Crystal, Symmetry, Theory, D(E) averaged from about 0.4 eV below to about 0.4 eV above E_F [states/eV per atom]
trigonal Zr3Mo3C2N4, #156, GGA-PBE, 0.462